Calculated properties

We ran DFT (r2SCAN) on Ga at the Al(111)/TiN(111) coincidence interface with Ti-terminated TiN (substituting for Al 3.6 Å from the interface plane, one solute atom per 0.90 nm², matched at 13:12 surface cells, rotated by 16.1°, TiN strained by -1.7% and -1.7%) (remark: not checked against measurements; an idealized interface, with no sites tried inside the TiN) and found that its energy of the segregated solute minus that of the solute on a substitutional site in bulk Al is -0.24 eV.